Computed values

compound & symmetry & case & functional & mean outward relaxation of the nearest neighbours around the defect [Å] & maximum atomic displacement in the host lattice [Å] \\
\hline
S3Se5TaW3 & #6 & neutral Vac_W center (next to 1 S and 5 Se), 24 atoms/cell & r2SCAN+D3(BJ) & 0.028 & 0.488 \\